amorphous gallium-zinc oxide (5:1 Ga:Zn), Ga atom (neighbours O at 1.82, 1.83, 1.86 and 1.89 Å; nearest metal Ga at 2.90 Å; 4.24 Å from the defect) at an O vacancy with one H 2.5 Å away (charge 0; as H on metal; the missing O was bonded to 2 Ga and 1 Zn; the metals nearest to the vacant site are Ga at 1.7 Å, Ga at 1.8 Å, Zn at 2.4 Å, Ga at 2.9 Å and Ga at 3.1 Å) by LAK on r²SCAN geometries (remark: a learned potential made the glass; this form is never the stable one in HSE06) -> spin-up minus spin-down s-electron count in the atomic PAW sphere 0.001 electrons, spin-up minus spin-down p occupancy of the atom's PAW sphere 0.002 electrons, local d spin magnetization in the PAW sphere 0.001 electrons
low-density amorphous structure of InGaZnO4 at 5.53 grams per cubic centimetre, O atom (neighbours Ga at 1.81 Å (which has 4 O), Ga at 1.88 Å (4 O), In at 2.18 Å (4 O); 3.3 Å from the defect) at an O vacancy with one H 2.4 Å away (charge 0; as H on metal; the missing O was bonded to 2 In and 1 Zn; the metals nearest to the vacant site are In at 1.9 Å, In at 2.3 Å, Zn at 2.4 Å, In at 3.2 Å and Zn at 3.3 Å) by r²SCAN (remark: a learned potential made the glass; this form is never the stable one in HSE06) -> spin-up minus spin-down s-electron count in the atomic PAW sphere 0.006 electrons, spin-up minus spin-down p occupancy of the atom's PAW sphere 0.033 electrons
a-In–Ga–Zn–O with cation ratio In:Ga:Zn = 1:2:1, In atom (neighbours O at 2.11, 2.19, 2.19, 2.26, 2.29 and 2.35 Å; nearest metal Ga at 3.12 Å; 4.2 Å from the defect) at an O vacancy with one H 3.7 Å away (charge 0; as H on metal; the missing O was bonded to 1 In and 2 Ga; the metals nearest to the vacant site are In at 1.7 Å, Ga at 1.8 Å, In at 2.7 Å, Ga at 2.8 Å and Ga at 3.2 Å) by r²SCAN (remark: a learned potential made the glass; it may ionize in a larger cell; this form is never the stable one in HSE06) -> spin-up minus spin-down s-electron count in the atomic PAW sphere 0.005 electrons, spin-up minus spin-down p occupancy of the atom's PAW sphere 0.002 electrons, local d spin magnetization in the PAW sphere 0.000 electrons
amorphous indium-zinc oxide (1:1 In:Zn), H atom (neighbours Zn at 1.61 Å (which has 3 O), Zn at 1.66 Å (2 O); nearest O at 2.77 and 2.81 Å) at an O vacancy holding one H (charge 0; as H on metal; the missing O was bonded to 1 In and 2 Zn; nearest metals Zn at 1.8 Å, Zn at 1.9 Å, In at 2.7 Å, Zn at 3.2 Å and Zn at 3.7 Å) by r²SCAN (remark: a learned potential made the glass; this form is never the stable one in HSE06) -> spin-up minus spin-down s-electron count in the atomic PAW sphere 0.008 electrons
amorphous Ga-Zn oxide (Ga:Zn = 1:1), O atom (neighbours Ga at 1.85 Å (which has 4 O), Ga at 1.90 Å (4 O), Ga at 1.93 Å (3 O); 3.18 Å from the defect) at an O vacancy holding one H (charge 0; as H on metal; the missing O was bonded to 1 Ga and 3 Zn; nearest metals Zn at 1.8 Å, Zn at 1.9 Å, Ga at 1.9 Å, Ga at 2.9 Å and Zn at 3.0 Å) by r²SCAN (remark: a learned potential made the glass; it may ionize in a larger cell; this form is never the stable one in HSE06) -> spin-up minus spin-down s-electron count in the atomic PAW sphere 0.012 electrons, spin-up minus spin-down p occupancy of the atom's PAW sphere 0.037 electrons
amorphous Ga2O3, Ga atom (neighbours O at 1.82, 1.86, 1.86 and 1.87 Å; nearest metal Ga at 3.11 Å; 4.95 Å from the defect) at an O vacancy with one H 2.1 Å away (charge 0; as H on metal; the missing O was bonded to 3 Ga; the metals nearest to the vacant site are Ga at 1.1 Å, Ga at 1.8 Å, Ga at 3.0 Å, Ga at 3.5 Å and Ga at 3.7 Å) by LAK on r²SCAN geometries (remark: a learned potential made the glass; this form is never the stable one in HSE06) -> spin-up minus spin-down s-electron count in the atomic PAW sphere 0.001 electrons, spin-up minus spin-down p occupancy of the atom's PAW sphere 0.001 electrons, local d spin magnetization in the PAW sphere 0.000 electrons
a-In–Ga–Zn–O with cation ratio In:Ga:Zn = 1:1:2, O atom (neighbours Ga at 1.89 Å (which has 4 O), Zn at 1.93 Å (3 O), Zn at 2.02 Å (4 O), In at 2.59 Å (6 O); 3.14 Å from the defect) at an O vacancy holding one H (charge 0; as H on metal; the missing O was bonded to 3 In and 1 Zn; nearest metals Zn at 1.9 Å, In at 2.0 Å, In at 2.3 Å, In at 2.6 Å and Zn at 3.7 Å) by HSE06 on r²SCAN geometries (remark: a learned potential made the glass; it may ionize in a larger cell; this form is never the stable one in HSE06) -> spin-up minus spin-down s-electron count in the atomic PAW sphere 0.012 electrons, spin-up minus spin-down p occupancy of the atom's PAW sphere 0.042 electrons
amorphous indium-gallium oxide (1:2 In:Ga), In atom (neighbours O at 2.05, 2.09, 2.11 and 2.11 Å; nearest metal Ga at 3.18 Å; 4.82 Å from the defect) at an O vacancy holding one H (charge 0; as H on metal; the missing O was bonded to 1 In and 2 Ga; nearest metals Ga at 1.8 Å, In at 2.2 Å, Ga at 2.3 Å, Ga at 3.3 Å and Ga at 3.7 Å) by HSE06 on r²SCAN geometries (remark: a learned potential made the glass; this form is never the stable one in HSE06) -> spin-up minus spin-down s-electron count in the atomic PAW sphere 0.005 electrons, spin-up minus spin-down p occupancy of the atom's PAW sphere 0.008 electrons, local d spin magnetization in the PAW sphere 0.007 electrons